[r2SCAN + Kubo-Greenwood on PBEsol geometries] hexagonal elemental ruthenium (P63/mmc, no. 194), random substitution of ruthenium by fluorine, 3.1 per 100 lattice sites, atoms at rest, averaged over directions (remark: many defects may have changed form on relaxing): electrical resistivity in the T → 0 limit = 24.9 micro-ohm cm, ratio of residual resistivity ρ0 to defect content = 8.0 μΩ cm per % of sites